r²SCAN predicts that LuCuZnAs2 (space group No. 156) has a unit-cell edge length a of 4.053 Å, a unit cell dimension c of 6.645 Å, a calculated density of 7.969 g cm⁻³ and an average nearest-neighbor distance of 2.540 Å.